With DFT-HSE06, we obtain for the Si–H complex (Si(Hf)–H(i)) in monoclinic hafnium dioxide (charge 0, spin 1/2, about C1 symmetry, nucleus: H with 1 O at 1.00 Å, part of the defect, 1.9 Å from the atom with the most spin) (remark: this charge is never the stable one) a smallest-magnitude principal value of the ¹H hyperfine tensor of -37.9 MHz, a middle principal ¹H HFC value by magnitude of -39.2 MHz and a strongest principal component of the ¹H hyperfine interaction of 74.9 MHz.
Calculations on the O–H complex (O(N)–H(i)) in Si2N2O (disilicon dinitride oxide) (Cmc21) (charge -1, spin 1/2, about C1 symmetry, nucleus: H with 1 Si at 1.47 Å, part of the defect, 2.75 Å from the atom with the most spin) with DFT-HSE06 (remark: this charge is never the stable one) yield a smallest-magnitude principal value of the ¹H hyperfine tensor of 56.0 MHz, a middle principal ¹H HFC value by magnitude of 62.5 MHz and a strongest principal component of the ¹H hyperfine interaction of 71.3 MHz.